{"formula": "Fe2V3 (101) surface", "sg": "P4/mmm, #123", "case": "11.2 Å thin film", "xc": "r2SCAN+rVV10", "remark": "doubtful", "density of states N(E) averaged over approximately EF ± 0.2 eV [states/eV per atom]": 0.767, "spin polarization near the Fermi level [%]": 5.41, "highest spin moment of any atom [μB]": 2.924}
{"formula": "InAu2Zr3", "sg": "P4/mmm, #123", "case": "titanium on the zirconium site (TiZr) (next to 4 Au, 4 In and 4 Zr), site fraction 1/12", "xc": "PBEsol", "ΔE_sub [eV]": 0.41}
{"formula": "ZnCd3S4", "sg": "P3m1, #156", "case": "copper on the zinc site (CuZn) (site 1 of 2), site fraction 1/6", "xc": "r2SCAN", "net spin magnetic moment per cell [μB]": 1, "highest spin moment of any atom [μB]": 0.437}
{"formula": "alamosite (lead(II) metasilicate)", "case": "neutral native oxygen interstitial (O_i), 60-atom supercell, referenced to the pure elements", "xc": "LDA", "remark": "doubtful: it includes the strain energy of another functional's geometry", "formation energy E_f [eV]": 1.07}
{"formula": "SnSi8C", "sg": "R3m, #160", "xc": "PET-MAD-S 1.6 (machine-learned potential)", "volume [Å³/atom]": 19.4}
{"formula": "AlRu2Sc8", "sg": "Cm, #8", "case": "zirconium on the scandium site (ZrSc) (5-fold site), site fraction 1/24", "xc": "r2SCAN", "ΔE_sub [eV]": 0.49}
{"formula": "MoBaF6", "case": "(11-20) film, thickness t ≈ 11 Å (ordered-cell indices), Cl substitution at the outermost F sites", "xc": "HISS", "conduction band minimum below the vacuum level [eV]": 6.57}
{"formula": "TaLaGe (100) surface", "sg": "P4/nmm, #129", "case": "6.1 Å thin film", "xc": "HSE06", "computed band gap [eV]": 0.00}
{"formula": "Ag2ThBa2Se5 (010) surface", "sg": "C2/m, #12", "case": "4.3 Å thin film", "xc": "HSE06", "conduction band minimum below the vacuum level [eV]": 2.59}
{"formula": "CaRu6P4", "sg": "P-6m2", "case": "neutral P vacancy (9-fold site), 33-atom cell", "xc": "HSE06", "density of states N(E) averaged over approximately EF ± 0.4 eV [states/eV per atom]": 0.477}
{"formula": "SrCa5Te6", "sg": "C2/m", "case": "I substituting for Te (site 1 of 2), 1 in 18", "xc": "PBEsol", "remark": "doubtful", "ΔE_sub [eV]": 0.31}
{"formula": "tin monoarsenide (SnAs)", "sg": "R3m, #160", "xc": "rMS-RPBEl", "density of states N(E) averaged over approximately EF ± 0.2 eV [states/eV per atom]": 0.052}
{"formula": "NbZr4CN4", "sg": "R3m, #160", "case": "neutral vacant nitrogen site (VN) (site 2 of 4), 30-atom supercell, referenced to the pure elements", "xc": "PET-MAD-S 1.6 (machine-learned potential)", "formation energy E_f [eV]": 2.85}
{"formula": "La5As4S (110) surface", "sg": "I4/mmm, #139", "case": "9.1 Å thin film", "xc": "PBEsol", "surface energy σ [J m-2]": 0.66}
{"formula": "Ti2Hf5C7", "sg": "C2/m, #12", "case": "neutral vacant hafnium site (VHf) (site 1 of 3), 42-atom simulation cell", "xc": "r2SCAN", "density of states N(E) averaged over approximately EF ± 0.4 eV [states/eV per atom]": 0.248}
{"formula": "Cu5AgPt4 (101) surface", "sg": "P4/mmm, #123", "case": "5.4 Å thin film", "xc": "r2SCAN", "surface energy σ [J m-2]": 1.88}
{"formula": "HgCd5S2Te4", "sg": "P3m1, #156", "xc": "r2SCAN", "computed largest gap near EF [eV]": 0.349, "computed E_LUMO − E_HOMO [eV]": 0.349}
{"formula": "TaMoN", "sg": "P4/nmm", "case": "B substituting for N, 1 in 8", "xc": "HSE06", "density of states N(E) averaged over approximately EF ± 0.4 eV [states/eV per atom]": 0.207}
{"formula": "W3Mg6O14N", "sg": "P1, #1", "case": "dopants far apart", "xc": "PBE0", "computed largest gap near EF [eV]": 3.572, "computed E_LUMO − E_HOMO [eV]": 3.572, "net spin magnetic moment per cell [μB]": 2, "highest spin moment of any atom [μB]": 0.683}
{"formula": "Hf4SSe6Te", "sg": "Cm, #8", "xc": "HSE06+D3", "lattice parameter a [Å]": 14.39, "unit-cell parameter b [Å]": 3.755, "unit-cell parameter c [Å]": 12.96, "theoretical density [g/cm³]": 7.160, "average nearest-neighbor distance ⟨dNN⟩ [Å]": 2.639, "conventional unit-cell parameter β [deg]": 116.8}
{"formula": "Ti3MgC", "sg": "Pm-3m, #221", "case": "tin on the magnesium site (SnMg), site fraction 1/8", "xc": "LDA", "density of states N(E) averaged over approximately EF ± 0.4 eV [states/eV per atom]": 0.658}
{"formula": "Ta2ZrC3 (010) surface", "sg": "C2/c, #15", "case": "9.6 Å thin film", "xc": "r2SCAN+rVV10+SOC", "computed band gap [eV]": 0.00}
{"formula": "Rb2AsSnH", "sg": "P21/m", "xc": "HSE06", "ΔHf [eV atom⁻¹]": -0.35}
{"formula": "Ni3Pd2PtFe4", "sg": "P4mm, #99", "case": "chromium on the iron site (CrFe) (site 4 of 4), with 25% chromium", "xc": "r2SCAN", "lattice parameter a [Å]": 2.659, "⟨d⟩ from the doped site to its 12 NNs [Å]": 2.559, "volumetric strain based on volume per atom [%]": 0.595}